With RPBE-D3//r²SCAN+rVV10, we obtain for NF3 adsorbed on bare InP(110) (coverage 0.68 per nm², reacted: split into N (on In and P), 2 × F (on P) and F (on In), 3 F-N bonds opened) (remark: the same calculation in r2SCAN+rVV10 missed its lab check; other products may be lower) a reactive adsorption energy relative to the gas-phase molecule (negative = exothermic) of -7.43 eV.